crystal, space group, theory, formation energy [eV per atom], experimental value
β-CuI, #186, r²SCAN, -0.2, "CuI (F-43m): formation enthalpy -67.8 kJ/mol, or -0.351 eV/atom (298.15 K)"